non-crystalline SiO2 with 4.1 surface OH groups per square nanometer, reaction Ru(tmm)(CO)3 → Ru(tmm)(CO)2* + CO (Ru(tmm)(CO)3 = tricarbonyl(trimethylenemethane)ruthenium) at a full inhibitor layer of benzotriazole (bound by benzotriazole + OH* → C6H4N3* + H2O; 2.1 per nm²), supercell area of 1.45 nm²; r2SCAN+rVV10 (remark: an unconfirmed saddle; one patch of a glass that a learned potential made; the slab has a lower form); net Bader charge of the reacting O atom at the TS: -1.48 e; net Bader charge of the reacting Ru atom at the TS: 0.87 e; net Bader charge of the reacting C atom at the TS: 1.16 e